{"formula": "a free-standing (-111) film of 3 cation layers cut from monoclinic (P21/c) ZrO2", "case": "with 4 H2O taken up on each face per 44 Å² cell", "xc": "HSE06 on r2SCAN+rVV10 geometries", "remark": "this method missed its lab check; some molecules are loosely bound and turn easily; sensitive to the arrangement of H; the k-mesh can miss a band edge", "depth of the bulk valence band maximum below the higher of the two surface vacuum levels [eV]": 6.34}
{"formula": "amorphous Na2Si2O5", "case": "reaction Na-O + HF → Na-F + H-O of one molecule with one Na-O bond, at one 2.23 Å bond picked as typical, with the attacked Na bonded to 5 O, and the leaving O to 1 Si and 3 Na at angles of 97°, 97° and 134° to the bond", "xc": "r2SCAN+rVV10", "remark": "a learned potential made the glass; other bonds change too; the molecule falls apart with no barrier; the attacked bond doesn't fully break", "zero-point energy correction to the reaction energy (relative to the free gas and the empty glass) [eV]": 0.06}
{"formula": "cubic yttrium oxide", "sg": "Ia-3", "case": "bixbyite-type, [110] tensile loading, all other stress components relaxed", "xc": "r2SCAN meta-GGA", "lateral strain ε_lat parallel to [001] at 15% axial extension [%]": -6.5, "lateral strain ε_lat parallel to [001] at 17.5% axial extension [%]": -7.2, "lateral strain ε_lat parallel to [001] at 20% axial extension [%]": -7.8}
{"formula": "bare GaN(10-10)", "case": "reaction PH3(g) → PH2* + H* (dissociative adsorption; PH2 goes to the Ga atom and H to the N atom) at two bonded surface atoms (bare Ga and bare N), 1.32 nm² surface cell", "xc": "HSE06-D3(BJ)//r2SCAN+rVV10", "remark": "r2SCAN+rVV10 missed its lab check on barriers", "activation energy with respect to the adsorbed reactant [eV]": 0.87, "ETS relative to separated reactants [eV]": -0.26, "reverse activation barrier Ea(rev) [eV]": 2.29}